First-principles data

Calculations on strontium-doped Hf0.5Zr0.5O2, monoclinic P21/c polymorph, 3.12% cation-site substitution, 1.56% of O sites vacant as compensation (lattice-matched to the polar phase's (111) plane under 0% biaxial strain, own minimum-energy orientation, cation disorder from a single Zr16Hf15SrO63 SQS) with r2SCAN+rVV10 (remark: the monoclinic phase is strongly distorted) yield a volume per cation site of 35.39 Å³ and a mean in-plane stress (positive if tensile) of 2.4 GPa.